First-principles data

## Ag on the Ti site at the (113) twin boundary in C54 TiSi$_{2}$, solute coverage of one atom per 0.72 nm², a < b < c setting
RPBE results
remark: not checked against measurements; may depend strongly on the coverage; the fracture surfaces are metastable
effect of solute on work of separation, per solute atom, Rice-Wang (positive = cohesion-enhancing, negative = embrittling), ground-state solute site on either fracture surface: -1.35 eV

## N_O near the a-SiO$_{2}$/a-InGaZnO$_{4}$ interface, mixed Ga/In/Zn coordination (1/1/1), 2.5 Å inside a-InGaZnO$_{4}$ from interface 1
TASK results
remark: one site in one model; shallow levels aren't counted; a nearby site is lower; a lower state of another sort isn't counted; includes a wider rearrangement of the stack; a more oxidized form may be more stable; its depth differs with its charge
q(E$_{F}$ = E$_{VBM}$), a-InGaZnO$_{4}$: 5 e
stable charge state at the CBM of amorphous InGaZnO$_{4}$: -1 e

## gaseous GaCl2(OCH2CF3), name: dichloro(2,2,2-trifluoroethoxo)gallium
binary-encounter-Bethe (BEB) theory on G0W0 levels//ωB97X-D3(BJ) results
remark: not checked against measurements
total electron ionization cross section at 100 eV: 17.3 Å²
total electron ionization cross section at 200 eV: 14.9 Å²
total electron ionization cross section at 500 eV: 9.50 Å²
total electron ionization cross section at 1000 eV: 6.00 Å²

## a-InGaZnO (In:Ga:Zn = 5:1:6), O atom (of a hydroxyl; neighbours Zn at 1.98 Å (which has 4 O), Zn at 2.15 Å (4 O), In at 2.16 Å (5 O); H at 0.979 Å; 0.98 Å from the defect) at interstitial H (charge -1; as a hydroxyl; nearest metals Zn at 2.3 Å, Zn at 2.4 Å, Zn at 2.5 Å, In at 2.9 Å and Zn at 2.9 Å)
HSE06 on r2SCAN geometries results
remark: such values missed their lab check; a learned potential made the glass; it may ionize in a larger cell; metals trap two of the electrons, and in HSE06 such forms are almost never as stable as charge +1; includes a lasting rearrangement of the glass
nuclear quadrupole coupling constant C_Q of ¹⁷O: -5.76 MHz
η$_{Q}$: 0.65

## amorphous gallium zinc oxide with an atomic Ga:Zn ratio of 2:1, Zn atom (bonded to 4 O and 1 H; to 4 O without the defect; 1.75 Å from the defect) at interstitial H (charge -1; as H on metal; nearest metals Ga at 1.7 Å, Zn at 1.8 Å, Ga at 2.2 Å, Zn at 3.0 Å and Ga at 3.1 Å)
r2SCAN results
remark: not checked against measurements; a learned potential made the glass; usually not the lowest form at this charge; without the cell's charged background, about 0.2 eV higher per unit of positive charge; with the core hole its sign may differ
initial-state Zn 1s core-level shift (CLS) from the mean Zn binding energy in the defect-free film: -0.65 eV
initial-state Zn 1s core-level shift (CLS) from the same atom's binding energy in the pristine structure: -0.38 eV

## Ga$_{2}$O$_{3}$ (amorphous), one triplet O2 molecule, static structure, most stable location in one simulation box, center-to-nearest-atom distance in undisturbed glass: 2.37 Å, shortest O···O contact: 2.39 Å
r2SCAN+rVV10 results
remark: a learned potential made the glass; the search can miss sites where the gas takes an electron or reacts
highest harmonic normal-mode frequency of the gas species with the glass network fixed: 1570 cm^-1
harmonic vibrational frequency of the guest's 2nd highest mode with the glass atoms frozen: 260 cm^-1
harmonic wavenumber ν̃ of the 3rd highest guest mode in a rigid glass matrix: 200 cm^-1
4th highest harmonic eigenfrequency of the guest with the glass immobilised: 170 cm^-1
5th highest harmonic eigenfrequency of the guest with the glass immobilised: 160 cm^-1
6th highest harmonic eigenfrequency of the guest with the glass immobilised: 120 cm^-1

## one adsorbed Si atom on the bare (100) surface of MgO
PBEsol results
remark: the same calculation in r2SCAN+rVV10 missed its lab check on barriers; assumes that the spin changes freely along the path
E$_{a}$ for hopping along the fast-diffusion direction: 0.702 eV

## nitrided SiO$_{2}$ on Si$_{0.75}$Ge$_{0.25}$(110) strained to the Si lattice constant, Si atom (bonded to 2 Si at 2.34 to 2.38 Å and 1 Ge at 2.40 Å; 0.0 Å from the defect's centre; 0.3 Å into the Si0.75Ge0.25 from the interface) at a Si dangling bond (backed by two Si and one Ge) (charge -1; 0.3 Å into the Si0.75Ge0.25 from the interface) in a stack
r2SCAN ΔSCF on HSE06 geometries results
remark: atoms' shifts narrowly missed their lab check; one small model of the interface; the frozen core made Si's shifts 12% too large in test molecules
Si 2p core-level shift relative to the mean binding energy inside defect-free Si$_{0.75}$Ge$_{0.25}$: -1.45 eV

## interstitial Ga near the interface of amorphous HfO2 on amorphous In3GaZn2O8, 2.6 Å into the amorphous In3GaZn2O8 from interface 2, bonded to 4 O at charge +3
TASK results
remark: one site in one model; shallow levels aren't counted; includes a wider rearrangement of the stack
lowest-formation-energy charge state across the whole amorphous In$_{3}$GaZn$_{2}$O$_{8}$ band gap: 3 e

## a single Mn adatom on monolayer MoTe2
PBEsol results
remark: the same calculation in r2SCAN+rVV10 missed its lab check on metal adatoms; a closer site of lower spin may have been missed
energy of adsorption from the free atom (negative for stable adsorption): -1.099 eV

## wurtzite ZnO in P63mc, Ag on Zn's site next to Na on Zn's site, charge 0, spin 1, about Cs symmetry, nucleus: O with 3 Zn at 1.96 to 1.97 Å and 1 Ag at 2.13 Å, 2.13 Å from the atom with the most spin
PBEsol on HSE06 geometries results
isotropic hyperfine parameter a for ¹⁷O: -2.86 MHz
anisotropic ¹⁷O hyperfine coupling constant b (A∥ = a + 2b): 4.01 MHz
¹⁷O quadrupole coupling constant: 1.78 MHz
spin-up minus spin-down electron count in the atom's Voronoi cell: 0.108 electrons

## a-InGaZnO (In:Ga:Zn = 1:2:1), O atom (bonded to 2 In and 1 Zn; to 2 In and 2 Ga without the defect; 1.90 Å from the defect) at an O vacancy (charge +2; the missing O was bonded to 1 In and 2 Zn; nearest metals Zn at 2.0 Å, In at 2.0 Å, Zn at 2.1 Å, Ga at 3.5 Å and In at 3.7 Å)
LAK on r2SCAN geometries results
remark: such values missed their lab check; a learned potential made the glass; includes a lasting rearrangement of the glass
nuclear quadrupole coupling constant C_Q of ¹⁷O: 5.29 MHz